Task: estimate the DFT-PBEsol result for the (11-20) facet of BaCa2S3 (space group P-3m1) (slab thickness = 6.2 Å).
Answer: nearest-neighbor distance averaged over all atoms 2.824 Å, film thickness measured between the outermost atomic centers 4.467 Å and shortest interatomic distance 2.720 Å

Q: What does DFT-PBEsol give for the (100) surface of In2AlP3 (space group I-4m2) (6.1 Å film)?
A: The nearest-neighbor distance averaged over all atoms is 2.449 Å, the film thickness measured between the outermost atomic centers is 4.621 Å and the shortest interatomic distance is 2.360 Å.